Compound  Symmetry  Case  Functional  Remark  Result
α-Al2O3  R-3c  vacancy of O next to a vacancy of O, charge +2, atom: Al with 4 O at 1.82 to 1.96 Å, 1.9 Å from the defect  r²SCAN ΔSCF  such values missed their lab check, which had only other elements  core-level Al 2p binding-energy shift (relative to the perfect crystal) 0.07 eV; initial-state part of the Al 2p shift (relative to the perfect crystal) 0.69 eV; final-state (screening) part of the Al 2p shift (relative to the perfect crystal) -0.62 eV
hydroxylated (-111) face of monoclinic-phase HfO2 bearing 2.3 terminal and 2.3 bridging OH groups per square nanometer  -  C atom (in C4H10O3P; bonded to 2 H, C and P) of reacted BuPO3H2 (split into C4H10O3P (on Hf) and H (on O)), coverage 0.76 per nm²  PBEsol ΔSCF on r²SCAN+rVV10 geometries  its lab check passed, but had no case like this; other products may be lower  core-level C 1s binding energy (from the vacuum level of the adsorbate-free surface, calibrated to one measured line) 290.28 eV
•Si≡(Ge,O,Si) dangling bond near the interface of the HfO2/SiO2/Si0.5Ge0.5(001) stack with the Si0.5Ge0.5 strained to Si  -  0.6 Å into the Si0.5Ge0.5 from interface 1, the upper (001) face of Si0.5Ge0.5 against SiO2  TASK  one site in one model; the same calculation in HSE06 failed its lab check on Si and SiC  effective correlation energy U (charge 0) 1.02 eV
single Pt atom adsorbed on Ir(111)  -  -  r²SCAN+rVV10  -  distance to the nearest Ir atom (at its lowest site) 2.56 Å; height above the clean surface's outermost atom (at its lowest site) 2.04 Å; Bader charge (at its lowest site) -0.15 e; magnitude of its Hirshfeld spin moment (at its lowest site) 0.00 μB; energy in the hcp hollow less that in the fcc hollow 0.075 eV
gaseous AlCl2(NiPr2)  -  name: dichloro(diisopropylamido)aluminium  ωB97X-D3(BJ)  -  Hirshfeld charge on the Al atom 0.53 e; Hirshfeld charge on each Cl atom -0.20 e; Hirshfeld charge on the diisopropylamido ligand -0.13 e
Si DB backed by three C atoms near the 4H-SiC(0001)/Al2O3 interface  -  0.9 Å into the 4H-SiC from interface 1, the Si face, (0001), of 4H-SiC against Al2O3, total charge +1, reaction: among the atoms of Si-H + H in a bond of the channel, a step that breaks C-H, Si-H and Al-O and forms O-H  r²SCAN  one path at one site in one model; not checked against measurements  reaction energy (final less initial state) -1.50 eV
adlayer of iPr-dad on Al/Ni-terminated NiAl(110)  -  1.64 nm² cell, iPr-dad: 1,4-diisopropyl-1,4-diazabutadiene  rev-vdW-DF2  not checked against measurements; at best metastable in rev-vdW-DF2; a forced packing, past saturation  mean adsorption energy per adsorbate (negative if bound) (3.0 per nm²) -0.25 eV
interstitial H in amorphous In-Ga-Zn oxide (In:Ga:Zn = 3:1:2)  -  168-atom sample no. 2  DD-PBE0 + transition-state theory with r²SCAN prefactors  a learned potential made the glass; the activation energy is too high, to judge by measurements; the highest saddle's energy is only estimated  activation energy of the defect's diffusivity (charge +1, 100 to 400 °C) 1.55 eV; log10 of the diffusivity's Arrhenius prefactor in cm²/s (charge +1, 100 to 400 °C) -1.1
reaction Si2Cl6* → SiCl2SiCl3* + Cl* on Si-terminated CoSi2(111) precovered with 2.0 Co(Cp) per nm²  -  1.49 nm² cell  optB88-vdW//rev-vdW-DF2  the same calculation in rev-vdW-DF2 missed its lab check on clean surfaces' barriers; the barrier may be too low, as DFT didn't follow the whole path  activation barrier from the adsorbed reactant 0.79 eV; reverse activation barrier from the separately adsorbed products 2.35 eV; energy of the transition state relative to the gas-phase reactant -0.10 eV
Rh  Fm-3m  F_{i}  r²SCAN + defect scattering theory  -  residual resistivity in the dilute limit 4.10 μΩ cm per at.%
aqueous cleavage of the Si-O bond of Si(CH2Cl)(OH)2-OSiH3 (a cluster model of a low-k film or a silane's monolayer) by HF2⁻  -  3 further explicit waters, etchant at 1 mol/L, associative path  ωB97M-V/C-PCM//B3LYP-D4  this method missed its lab check  Gibbs energy barrier at 25 °C (largest rise from the reactants or any minimum reached first) 54.0 kJ/mol; log10 of the Eyring rate per bond in s⁻¹ (25 °C, 1 mol/L of etchant) 3.3
adsorbate-free Cu(111) against model SiOCH (methylated a-SiO2, 2.8 Si-bound CH3 and 1.4 OH per square nanometre)  -  initial uptake of (diisopropylamino)silane after the inhibitor butanethiol (100 Pa; a layer with a one-molecule gap in each cell wherever it stays), precursor at 10 Pa  transition-state theory on r²SCAN+rVV10 (no better than guessing on published processes)  this method missed its lab check on sticking probabilities; first steps on ideal surfaces, not a film's selectivity; one patch of a glass that a learned potential made; the slab may have a lower form; this approach missed its lab check on selectivity; uptake on Cu(111) may be too high  log10 of the uptake rate on Cu(111) over that on SiOCH (150 °C) -16.3; log10 of the uptake rate on Cu(111) over that on SiOCH (250 °C) -12.9
SrTiO3 with the perovskite structure  -  (111) film clamped to the lattice of SrIrO3, space group Cc, pseudocubic axes a ≤ b ≤ c  r²SCAN+rVV10  this method missed its lab check; functionals disagree on how polar it is; the cell is polar, so this may be a frozen ferroelectric's response; r2SCAN+rVV10 missed a lab check of how strain shifts anatase's soft mode; omits the quantum motion that keeps real SrTiO3 non-polar  soft-mode frequency along a 37 cm-1; soft-mode frequency along b 36 cm-1; soft-mode frequency along c 36 cm-1; soft-mode share of the ionic permittivity along a 0.18; soft-mode share of the ionic permittivity along b 0.33; soft-mode share of the ionic permittivity along c 0.33
gaseous OsOF  -  name: fluorooxoosmium  CCSD(T)//ωB97X-D3(BJ)  not checked against measurements; a ground state's spin is unsure  adiabatic ionization energy 9.55 eV
reaction Ti(N(CH3)2)3(NH2)(Cp)* → Ti(N(CH3)2)3Cp(NH)* + H* on N/Ti-terminated TiN(100)  -  -  RPBE//rev-vdW-DF2  -  activation barrier from the adsorbed reactant 1.24 eV
insertion VOCl3(g) + SiH2(g) → VO(SiH2Cl)Cl2(g)  -  -  CCSD(T)//ωB97X-D3(BJ)  the same calculation in ωB97M-V missed its lab check on activation energies; its basis overbinds saddles with such heavy atoms, so the barrier is probably too low  activation enthalpy at 298 K (from separated reactants, singlet path) -20.5 kJ/mol